vdW-DF-cx run on Al4SeS3Cl4 in P1, triclinic (remark: doubtful: it includes the strain energy of another functional's geometry) finished: energy of mixing from AlSCl and AlSeCl in the C2/m structure = 1.774 meV/atom